Computed values

V(B)[0] in Sc2NbB6 in P6/mmm, hexagonal (27-atom supercell) was studied in r²SCAN, where its density of states within about 0.4 eV of the Fermi level equals 0.261 states/eV per atom.